{"formula": "an α-In2Se3-type monolayer of In2Se2Te (Se-In-Te-In-Se from the bottom)", "case": "uniform polarization reversal at fixed lattice, starting with the fourfold metal below and sixfold above, s is the path length over all atoms", "xc": "r²SCAN+rVV10", "remark": "not checked against measurements", "height of the middle anion above the metals' mean at s = 2.07 Å [Å]": 0.12, "height of the middle anion above the metals' mean at s = 2.39 Å [Å]": 0.04, "height of the middle anion above the metals' mean at s = 2.63 Å [Å]": 0.00}